Computed values

compound; symmetry; case; method; remark; result; experiment
Y₄SiGeS₂; I4̄m2, #119; -; DFT-r2SCAN; -; ΔE_f -1.7 eV atom⁻¹; -
Mg4Au2In; R-3m; (10-11) surface, 11.9 Å film; HISS; -; calculated energy gap 0.0 eV; -
cadmium mercury telluride CdHg₄Te₅; Imm2, #44; (010) surface plane, film 11.5 angstroms in thickness; DFT-HSE06; -; calculated energy gap 1.3 eV; bulk Hg0.8Cd0.2Te (alloy, F-43m): band gap = 0.16 eV (298 K, optical absorption)
Mn-Fe compound MnFe; P6̄m2, #187; (112̄0) surface plane, film 8.5 angstroms in thickness; N12; doubtful: it includes the strain energy of another functional's geometry; E_surf 3.3 J/m²; -
Ba-Zn-Sn compound BaZnSn; P6₃/mmc, #194; (112̄0) surface plane, film 7.0 angstroms in thickness; DFT-r2SCAN; -; vacuum work function 3.4 eV; -
beryllium mercury sulfide BeHgS₂; Pmn2₁, #31; (010) surface plane, film 22.9 angstroms in thickness; DFT (LDA); doubtful: it includes the strain energy of another functional's geometry; E_surf 0.5 J/m²; -
titanium hafnium niobium oxide TiHf₂NbO₈; Cmmm, #65; -; r²SCANh; -; "calculated largest eigenvalue gap in the neighborhood of the Fermi level 2.311 eV; calculated electronic gap between occupied and empty levels 1.349 eV; highest spin magnetic moment among all atomic sites 0.740 Bohr magnetons"; -
barium nickel oxide Ba₃NiO₅; I4/mcm, #140; -; DFT-r2SCAN; -; "near-Fermi-level density of states (DOS, window half-width ≈ 0.4 eV) 0.442 states/eV per atom; spin polarization near E_F -65.02 %; highest spin magnetic moment among all atomic sites 1.979 Bohr magnetons"; -
Hf-Mn-Pd compound Hf₃Mn₂Pd; P4/mmm, #123; (101) surface plane, film 9.0 angstroms in thickness; PBEsol+DMFT; -; "maximum long-time d-shell magnetic moment in the paramagnetic phase 3.913 Bohr magnetons; largest equal-time local magnetic moment of any d shell 3.985 Bohr magnetons"; -
Co-Ga compound CoGa₂; Cmcm, #63; (001) surface plane, film 6.9 angstroms in thickness; DFT-r2SCAN; -; near-Fermi-level density of states (DOS, window half-width ≈ 0.2 eV) 0.647 states/eV per atom; -
Si2GeSn; Fmm2; In substituting for Si, 1 in 16; r²SCAN+rVV10; doubtful; energy of substitution 0.2 eV; -
Al₃InAs₂Sb₂; P3m1, #156; Ge-for-As substitution (next to 4 Al), 1 of 8 replaced; DFT-r2SCAN; -; energy of substitution 1.2 eV; -
Sn₂PbCaTe₂S₂; Imma, #74; -; DFT-HSE06; -; calculated energy gap 0.4 eV; -
magnesium cadmium zinc oxide Mg₆CdZnO₈; Cmmm, #65; neutral O vacancy (next to 2 Cd, 2 Mg and 2 Zn), 32-atom simulation cell; DD-r²SCANH; -; "calculated largest eigenvalue gap in the neighborhood of the Fermi level 3.614 eV; calculated electronic gap between occupied and empty levels 3.614 eV"; -
manganese nickel oxide Mn₂NiO₈; P3̄, #147; ultrathin sheet, 1 monolayer; DFT (LDA); -; magnetic moment 0.2 μB per atom; -
MnNi2Al3; P4/mmm; Hg substituting for Al (13-fold site), 1 in 12; PBEsol+DMFT; -; "maximum long-time d-shell magnetic moment in the paramagnetic phase 2.791 Bohr magnetons; largest equal-time local magnetic moment of any d shell 3.125 Bohr magnetons"; -
Sb₂S₂Te; R3m, #160; -; r²SCAN+D3(BJ); -; "calculated largest eigenvalue gap in the neighborhood of the Fermi level 0.874 eV; calculated electronic gap between occupied and empty levels 0.874 eV"; -
O3-sodium titanium disulfide(112̄0) slab; -; film 3.5 angstroms in thickness; DFT-HSE06; -; near-Fermi-level density of states (DOS, window half-width ≈ 0.2 eV) 0.527 states/eV per atom; -
Au-Ag-In compound Au₅Ag₄In₆; Cm, #8; Zn-for-Ag substitution (site 3 of 4), 1 of 12 replaced; vdW-DF-C09; doubtful: it includes the strain energy of another functional's geometry; energy of substitution -0.4 eV; -
Au-Ni-Sn compound AuNi₃Sn₃; Cm, #8; -; PET-OMat-S (machine-learned potential); -; volume per atom 18 Å3/atom; -
GaIn₃PSb₃(010) slab; Cm, #8; film 8.8 angstroms in thickness; DFT-PBEsol; -; calculated energy gap 0.8 eV; -
Co-Ni compound Co₃Ni₈; C2/m, #12; -; EAM (force field); -; volume per atom 12 Å3/atom; -
BaAg2; Cmmm; Li substituting for Ag, 1 in 16; DFT-r2SCAN; doubtful; near-Fermi-level density of states (DOS, window half-width ≈ 0.4 eV) 0.407 states/eV per atom; -
Ga₆AsSb₅; R3, #146; neutral Sb vacancy (site 2 of 3), pure-element reservoirs, 24-atom supercell; DFT-HSE06; doubtful: it includes the strain energy of another functional's geometry; formation energy E_f 3.2 eV; -
CsRbTe3; Cmc21; -; DFT-HSE06; doubtful; hole conductivity effective mass (directional harmonic mean) 1.321 m₀; -
Ru-Ni-Al compound Ru₂NiAl₂; I4mm, #107; (110) surface plane, film 6.2 angstroms in thickness; DFT-HSE06; -; near-Fermi-level density of states (DOS, window half-width ≈ 0.2 eV) 0.454 states/eV per atom; -
calcium nickel silicide Ca₃Ni₇Si₂; R3̄m, #166; -; DFT-PBEsol; -; volume per atom 14 Å3/atom; -
magnesium cadmium sulfide Mg₅CdS₆; C2/m, #12; (010) surface plane, film 16.6 angstroms in thickness; DFT-HSE06; -; calculated smallest direct gap 2.377 eV; -
Ta3W3Mo; Cm; Nb substituting for W (site 1 of 3), 1 in 12; DFT-r2SCAN; -; "a-axis length 4.604 Å; cell length b 3.215 Å; cell parameter along the c axis 15.97 Å; mean dopant–neighbour distance over the 14 closest atoms 2.966 Å; ΔV/V (per-atom volumes) 0.425 %"; -
titanium iridium germanide TiIrGe; P6̄m2, #187; (112̄0) surface plane, film 4.2 angstroms in thickness; HSEsol; doubtful; vacuum work function 4.6 eV; -
palladium gold telluride Pd₃AuTe₈; C2/m, #12; As-for-Au substitution, 1 of 4 replaced; HISS; -; near-Fermi-level density of states (DOS, window half-width ≈ 0.4 eV) 0.324 states/eV per atom; -
Ba₂CN₂Br₂(010) slab; C2/m, #12; film 9.2 angstroms in thickness; DFT-HSE06; -; ionization potential 5.4 eV; -